chalcopyrite AgInSe2 (space group I-42d), +1.5% biaxial strain in the (110) plane, other dimensions held
functional: DFT (PBEsol)
strain energy: 4.446 meV per atom
mean biaxial stress (tension positive): 1.685 GPa

Mg$_2$CdZn$_2$O$_5$ (space group R$\bar{3}$m), uniaxial strain ε = -0.75% along [1$\bar{1}$00]
functional: DFT (r2SCAN)
remark: doubtful: the result may have an error that comes from the set-up or the analysis
κ$_l$,avg (300 K): 6.958 W m-1 K-1
basal-plane (⊥ c) lattice thermal conductivity at T = 300 K: 7.862 W m-1 K-1
c-axis phonon thermal conductivity κ$_{ph}$ at T = 300 K: 5.150 W m-1 K-1
average lattice thermal conductivity of the isotopically pure crystal at 300 K: 7.089 W m-1 K-1